DFT results

Within PBEsol+DMFT, Rb2FeSe2O6 in R-3m is found to have a largest long-lived d-shell local moment in the paramagnetic state of 3.865 μB and an instantaneous d-shell moment (maximum over sites) of 3.885 μB. Ag2FeCuP2O8 in P-4 (+1.5% uniaxial strain along [001]) was studied in PBEsol+DMFT, where its largest long-lived d-shell local moment in the paramagnetic state equals 3.826 μB and its instantaneous d-shell moment (maximum over sites) equals 3.851 μB. Within PBEsol+DMFT, the cesium nickel rhodium chloride CsNiRhCl6 in P-31m is found to have a largest long-lived d-shell local moment in the paramagnetic state of 1.838 μB and an instantaneous d-shell moment (maximum over sites) of 1.879 μB. Within PBEsol+DMFT, the Lu-Fe-Ag compound Lu5FeAg4 in P4/mmm is found to have a largest long-lived d-shell local moment in the paramagnetic state of 0.767 μB, an instantaneous d-shell moment (maximum over sites) of 1.848 μB and a quasi-particle mass in units of the bare band mass of 1.243. SrTi2O4 in Cmcm was studied in PBEsol+DMFT, where its largest long-lived d-shell local moment in the paramagnetic state equals 0.251 μB, its instantaneous d-shell moment (maximum over sites) equals 1.330 μB and its quasi-particle mass in units of the bare band mass equals 1.498. Fe4Pt3Co in C2/m was studied in PBEsol+DMFT, where its largest long-lived d-shell local moment in the paramagnetic state equals 2.436 μB and its instantaneous d-shell moment (maximum over sites) equals 2.723 μB. LiBa2Fe2N3 in C2/c was studied in PBEsol+DMFT, where its largest long-lived d-shell local moment in the paramagnetic state equals 2.944 μB and its instantaneous d-shell moment (maximum over sites) equals 3.139 μB. Within PBEsol+DMFT, the Sc-W-Ru compound ScWRu in Imma is found to have a largest long-lived d-shell local moment in the paramagnetic state of 0.092 μB, an instantaneous d-shell moment (maximum over sites) of 1.510 μB and a quasi-particle mass in units of the bare band mass of 1.060. Within PBEsol+DMFT, the nickel indium tin antimonide Ni4In3Sn2Sb in P3m1 (ε_biax = -3.6% in the (0001) plane, all other strains zero) is found to have a largest long-lived d-shell local moment in the paramagnetic state of 0.040 μB, an instantaneous d-shell moment (maximum over sites) of 0.949 μB and a quasi-particle mass in units of the bare band mass of 1.136. NbSi3C4 in Amm2 (at 6 GPa) was studied in PBEsol+DMFT, where its largest long-lived d-shell local moment in the paramagnetic state equals 0.111 μB, its instantaneous d-shell moment (maximum over sites) equals 1.637 μB and its quasi-particle mass in units of the bare band mass equals 1.076. SrPdNiBiSb in P4/nmm was studied in PBEsol+DMFT, where its largest long-lived d-shell local moment in the paramagnetic state equals 0.087 μB, its instantaneous d-shell moment (maximum over sites) equals 0.958 μB and its quasi-particle mass in units of the bare band mass equals 1.178. the Ti-Fe-Ir compound TiFe4Ir in F-43m (uniaxial strain ε = -2.4% along [001]) was studied in PBEsol+DMFT, where its largest long-lived d-shell local moment in the paramagnetic state equals 1.086 μB, its instantaneous d-shell moment (maximum over sites) equals 2.038 μB and its quasi-particle mass in units of the bare band mass equals 2.474.